Calculated properties

According to GGA-PBE, Co2PdPtSi4 (#6) (-1% strain applied along the [010] axis) has an average volume per atom of 13.4 A^3/atom.
According to SevenNet-0 (machine-learned potential), PbYbS2 (#166) has an average volume per atom of 25.2 A^3/atom.